Pb3ZrTi2O9 (P4mm) by PBEsol → formation energy -2.5 eV per atom
orthorhombic ordered WS$_{1.5}$Te$_{0.5}$ (Pmc2$_{1}$, No. 26), uniaxial strain ε = -2.4% along [100] by PBE+D3(BJ) → longest distance from S to its first shell of neighbours 2.423 Å, mean transverse strain 0.377 %
Cs2LiSbI6 (Fm-3m), (001) biaxial strain, ε∥ = +1.5%, ε⊥ = 0 by PBE+D4 → calculated band gap 1.7 eV
orthorhombic MgZn$_{5}$Te$_{6}$ (Pmm2, No. 25) by PBE (remark: doubtful: the cell isn't fully relaxed) → formation energy -0.6 eV per atom
tetragonal ordered Si$_{1.5}$Ge$_{0.5}$C (I$\bar{4}$m2, No. 119), (001) in-plane biaxial strain of -1.5% by PBEsol → density of states within about 0.2 eV of the Fermi level 0.209 states/eV per atom, mean in-plane stress, positive in tension -4.346 GPa
HfReS2Te2 (Imm2), +2% biaxial strain in the (001) plane by PBEsol → density of states within about 0.4 eV of the Fermi level 0.494 states/eV per atom
monoclinic PbGeO$_{2}$ (C2/m, No. 12), under an applied pressure of 3 GPa by HSE06@PBE → calculated band gap 2.3 eV
PbSi2N4 (Cc) by GFN1-xTB (tight binding) → volume 12 Å³ per atom
hexagonal TaC (P6$_{3}$mc, No. 186) by revPBE (remark: doubtful) → density of states within about 0.2 eV of the Fermi level 0.364 states/eV per atom
cubic CdSn$_{3}$Te$_{4}$ (P$\bar{4}$3m, No. 215) by LDA → lowest optical phonon at the zone centre (negative if imaginary) -31.34 cm⁻¹
trigonal Al$_{2}$B$_{4}$N$_{3}$P$_{3}$ (P3m1, No. 156) by rev-vdW-DF2 → volume 12 Å³ per atom
wurtzite AlN (P63mc) by LDA → mean electronic relative permittivity 4.473, long-wavelength refractive index (mean over directions) 2.115, birefringence (extraordinary less ordinary index) 0.051; vs experiment: electronic permittivity 4.6, refractive index 2.15 (infrared)
rhombohedral LiMnO$_{2}$ by revPBE (remark: not the ground state) → calculated band gap 0.0 eV
rhombohedral MgZnNI (R3m, No. 160), under an applied pressure of 4 GPa by r2SCAN+SOC → volume 16 Å³ per atom
tetragonal MnFePt$_{6}$ (P4/mmm, No. 123) by PBE → density of states within about 0.2 eV of the Fermi level 0.835 states/eV per atom, spin polarisation near the Fermi level 1.63 %, largest spin moment on one atom 3.821 μB
mawbyite (H$_{2}$PbFe$_{2}$As$_{2}$O$_{10}$) by PBE → magnetic moment 0.5 μB per atom
monoclinic In$_{5}$AlP$_{6}$ (Cm, No. 8), +3% [001] uniaxial strain, lateral dimensions fixed by r2SCAN+D3(BJ) → electron effective mass 0.09 electron masses
triclinic ReSb$_{4}$ (P$\bar{1}$, No. 2) by PBEsol → lattice constant a 6.340 Å, lattice constant b 7.052 Å, lattice constant c 7.099 Å, density 8.589 g/cm³, mean distance to the nearest neighbour 2.647 Å, shortest distance from Re to its first shell of neighbours 2.627 Å
CaHgGeSb2 (P-6m2), -2.4% biaxial strain in the (0001) plane, other dimensions held by r2SCAN → density of states within about 0.2 eV of the Fermi level 0.550 states/eV per atom, energy relative to the unstrained cell 12.52 meV/atom, mean in-plane stress, positive in tension -2.730 GPa
monoclinic Ru$_{3}$Sb$_{4}$ (C2/m, No. 12), uniaxial strain ε = +1.5% along [010] by PBEsol → density of states within about 0.2 eV of the Fermi level 0.583 states/eV per atom, energy relative to the unstrained cell 1.541 meV/atom, uniaxial stress, positive in tension 1.718 GPa
rutile (TiO$_{2}$) by r2SCAN → hole mass (harmonic mean over directions) 2.812 m_e; vs experiment: TiO2 (anatase, I41/amd): hole mass 0.8 m_e
zinc-blende GaAs (F$\bar{4}$3m, No. 216), biaxially strained by -2.4% in the (001) plane, cell otherwise fixed by PBEsol → electron effective mass 0.03 electron masses; vs experiment: unstrained GaAs (zinc blende, F-43m): electron mass 0.067 m_e (0 K)
monoclinic TaNbO$_{5}$ (P2/m, No. 10) by PBE → volume 18 Å³ per atom
rhombohedral Pb$_{2}$SnTiO$_{6}$ (R3m, No. 160) by PBEsol → formation energy -1.9 eV per atom